Calculated properties

Calculations on Sb on N's site in wurtzite GaN (P63mc) (charge +2, spin 1, about C1 symmetry, nucleus: Ga with 3 N at 1.89 to 1.92 Å and 1 Sb at 2.47 Å, 2.47 Å from the atom with the most spin) with hybrid DFT (HSE06) (remark: the ground state is unsure; the isotropic part lacks core polarization) yield a principal value of A(⁶⁹Ga) closest to zero of -19.1 MHz, a gallium-69 hyperfine parameter along the principal axis of second-strongest coupling of -56.2 MHz and a largest-magnitude principal value of the ⁶⁹Ga hyperfine tensor of -56.4 MHz.